rev-vdW-DF2 run on loss of one F atom from adsorbed MoF4 to the Mo(321) surface, leaving MoF3* and F* (remark: this method puts whole depositions too far uphill) finished: ΔE_rxn (species adsorbed separately) = -0.69 eV
ωB97M-V//ωB97X-D3(BJ) run on gas-phase oxidative addition RhCp + CH3OH → RhH(CH3O)Cp (remark: this method missed its lab check on activation energies) finished: ΔH‡(298 K) relative to separated reactants on the singlet surface = 17.1 kJ mol⁻¹
PBE0-D3(BJ)//ωB97X-D3(BJ) run on dissociative ionization of gaseous SiCl3(OCH2CF3) to SiCl3⁺ + OCH2CF3 + 2e⁻ by electron impact (remark: not checked against measurements) finished: 0 K thermochemical threshold energy = 12.66 eV
r2SCAN meta-GGA run on amorphous In-Ga-Zn oxide (In:Ga:Zn = 10:1:1), Ga atom (neighbours O at 1.78, 1.80 and 1.86 Å; nearest metal Zn at 3.01 Å; 1.8 Å from the defect) at an O vacancy (charge +1; the missing O was bonded to 2 Ga and 1 Zn; nearest metals Ga at 1.8 Å, Ga at 1.9 Å, Zn at 2.1 Å, Ga at 3.2 Å and In at 3.5 Å) (remark: not checked against measurements; a learned potential made the glass; it may ionize in a larger cell; this method's Ga and In couplings were 30 to 70% too small in two measured radicals; the isotropic part lacks core polarization; this form is never the stable one in HSE06) finished: isotropic average Tr(A)/3 of the ⁶⁹Ga hyperfine tensor = 602 MHz, ⁶⁹Ga hyperfine tensor principal component with the smallest absolute value = 566 MHz, ⁶⁹Ga hyperfine coupling Ayy (intermediate-magnitude principal value) = 568 MHz, gallium-69 principal hyperfine parameter A of largest magnitude = 673 MHz
r2SCAN-D4//ωB97X-D3(BJ) run on gas-phase dissociative ionization e⁻ + RhH(chd) → Rh(chd)⁺ + H + 2 e⁻, chd: 1,3-cyclohexadiene (remark: not checked against measurements) finished: 0 K thermochemical threshold energy = 8.83 eV
r2SCAN meta-GGA run on Ge (Fd-3m), Sn on Ge's site at the Lomer edge dislocation, Burgers vector 1/2⟨110⟩, line along ⟨110⟩, glide plane (001), core structure: 5/7 ring, one defect per 16.1 Å of line (remark: this method missed its lab check in Si; the clean dislocation would itself be charged; the crystal between the cell's cores is strongly sheared) finished: segregation energy to the dislocation for charge state 0, sign chosen so that positive means attraction = 0.68 eV
r2SCAN+rVV10 run on fluorinated wurtzite ZnO(10-10) with 11.9 F/nm², ligand transfer F* + AlCl2(CH3) → Cl* + AlFCl(CH3), which hands Cl to a top Zn atom (originally bonded to 4 F and 1 O), 1.34 nm² cell (remark: the surface is metastable, as it has a lower form) finished: new chlorine–zinc bond length in the product = 2.29 Å
rev-vdW-DF2 run on SiCl2N(CH3)2* → N(CH3)2* + SiCl2* on Si-terminated CoSi2(111) (remark: this method missed its lab check) finished: activation energy from the adsorbed reactant = 0.78 eV
B2GP-PLYP-D3(BJ)//ωB97X-D3(BJ) run on cleavage of the HCO–Cl bond in gas-phase HCOCl (remark: not checked against measurements) finished: energy required to break the bond at T = 0 K = 3.43 eV
ωB97M-V//ωB97X-D3(BJ) run on Cl⁻ production by DEA to gas-phase NiCl2(OH2) with NiCl(OH2) as the neutral fragment (remark: not checked against measurements) finished: 0 K thermochemical threshold energy = -0.22 eV
r2SCAN+rVV10//PBE0-D3(BJ) run on gas-phase reaction Al(C2H5)2(hfac) → Al(CF2C(O)CHC(CF3)O)(C2H5) + CH3CH2F, hfac: hexafluoroacetylacetonate (remark: not checked against measurements) finished: enthalpy change for the reaction at 298 K = 120.5 kJ mol⁻¹
HSE06 hybrid DFT run on an O vacancy near the interface of monoclinic ZrO2(001) on amorphous SiO2, 1.5 Å into the monoclinic ZrO2 from interface 1, at a site bonded to 3 Zr, Fermi level at the VBM of monoclinic ZrO2, against O2 molecules (remark: one site in one model; includes a wider rearrangement of the stack; not checked against measurements) finished: formation energy of the defect with charge q = +2 = -0.90 eV